Calculated properties

| formula | symmetry | method | result |
|---|---|---|---|
| triclinic C₁₂H₄₄Cl₆N₆O₄ | P-1, no. 2 | r2SCAN+rVV10 shifted to the HSE06 gap | n(0) 1.61; ion-clamped dielectric constant 2.58; refractive index at 589 nm 1.62; double refraction at long wavelengths 0.025; Δn(589 nm) 0.026; Abbe's number 59 |
| monoclinic K₂CdZrSe₄ | P2/m, no. 10 | r2SCAN+rVV10 shifted to the HSE06 gap | n(0) 2.62; ion-clamped dielectric constant 6.87; refractive index at 589 nm 3.11; double refraction at long wavelengths 0.353; Δn(589 nm) 0.764; E_onset (direct absorption, α = 1/μm) 1.39 eV |
| monoclinic C₈H₁₂N₂O₂ | P2₁/c, no. 14 | r2SCAN+rVV10 shifted to the HSE06 gap | n(0) 1.84; ion-clamped dielectric constant 3.40; refractive index at 589 nm 1.94; double refraction at long wavelengths 0.381; Δn(589 nm) 0.482; Abbe's number 9.5 |
| Ba6Ge2NH | P21/c | r2SCAN+rVV10 shifted to the HSE06 gap | n(0) 3.64; ion-clamped dielectric constant 13.2; refractive index at 589 nm 3.41; double refraction at long wavelengths 0.104; Δn(589 nm) 0.352; E_onset (direct absorption, α = 1/μm) 1.00 eV |